DFT-r2SCAN predicts that Sr₇GeN₆ in Pbcn has a rigidity modulus of 42 GPa and a Young's modulus of elasticity of 105 GPa.
DFT-r2SCAN predicts that YMo5ReSe8 in P1 has a net spin moment of 0.00 μB per atom.
DFT-r2SCAN gives Zn3(IO6)(IO3) in R3 a cell volume per atom of 12.6 Å3/atom.
r²SCAN+rVV10 predicts that SbI in C2/m has a cell volume per atom of 38.3 Å3/atom.